First-principles data

1. O3-type NaVS$_{2}$: r²SCAN+U (remark: without LO-TO splitting) highest Γ-point phonon frequency 339 1/cm
2. Sr2(SeO4)F2 [C2/c]: DFT (r2SCAN) (remark: without LO-TO splitting) highest Γ-point phonon frequency 890 1/cm
3. Gd$_{3}$Bi$_{2}$O$_{8}$ [#8]: DFT (r2SCAN) (remark: has imaginary modes; without LO-TO splitting) highest Γ-point phonon frequency 562 1/cm
4. CaV2O2F8 [C2/m]: r²SCAN+rVV10 (remark: has imaginary modes; without LO-TO splitting) highest Γ-point phonon frequency 1129 1/cm
5. K2ZrSi3O9 [P63/m]: DFT (r2SCAN) (remark: without LO-TO splitting) highest Γ-point phonon frequency 1156 1/cm
6. NaLa(CO$_{3}$)$_{2}$ [#26]: DFT (r2SCAN) (remark: without LO-TO splitting) highest Γ-point phonon frequency 1505 1/cm
7. Sr$_{2}$YF$_{8}$ [#2]: DFT (r2SCAN) (remark: has imaginary modes; without LO-TO splitting) highest Γ-point phonon frequency 450 1/cm
8. Al$_{4}$B$_{6}$O$_{15}$ [#146]: DFT (r2SCAN) (remark: without LO-TO splitting) highest Γ-point phonon frequency 1420 1/cm